| formula | symmetry | case | theory | result |
|---|---|---|---|---|
| GaAl3As2Bi2 | Cm, no. 8 | - | PET-OMAD-S (machine-learned potential) | G_Hill 24.11 GPa; E_VRH 62.64 GPa; maximum zone-centre vibrational frequency of the computational cell 338.6 cm^-1; ν_VRH 0.299; longitudinal sound velocity v_l (polycrystalline) 3.904 km s⁻¹; transverse elastic wave velocity in the polycrystal 2.091 km s⁻¹ |
| YZn2Ge | P4/mmm, no. 123 | +1.6% isotropic strain within the (001) plane | SCAN+rVV10 | DOS within ~0.2 eV of E_F 0.271 states/eV per atom; average electron speed at the Fermi level 9.625 10⁵ m/s; strain energy per atom 4.686 meV per atom; direction-averaged in-plane stress σ_ip (positive for tension) 2.659 GPa |
| Rb4Au2HCl | P2/m, no. 10 | - | PBEsol | bulk modulus B_0 12 GPa |
| ScIrAg6 | Fm-3m, no. 225 | lattice parameters set to ScIrRh6 values | HSE06 | calculated bandgap energy 0.00 eV |